Calculated properties

When substitutional Mo on Si sites at the (112)[11̄0] symmetric tilt grain boundary of C11b-MoSi₂ (antisite areal density 1/0.82 nm⁻²) is calculated with PBEsol (remark: not checked against measurements; the antisite atom relaxes over 1 Å off that site), the segregation energy from a substitutional site in bulk MoSi2 (negative if bound) (most stable site) is -2.72 eV.